Computed values

formula, space group, system, method, remark, result
CrTi2ZrN4, R3m, "(11-20) surface, 4.6 Å film", BLYP, -, work function 2.77 eV
Ca₆RuO₈, Fm3̄m, -, r²SCAN, -, lattice parameter a 9.425 Å
CsBaIrH6, F-43m, "neutral Cs vacancy, 72-atom cell, from the pure elements", PBEsol, -, ΔE_f 3.37 eV
ZrTeSe₄, C2/m, "neutral missing tellurium atom, 36-atom supercell, elemental reference states", HSE06+D3(BJ), doubtful: it includes the strain energy of another functional's geometry, ΔE_f 1.57 eV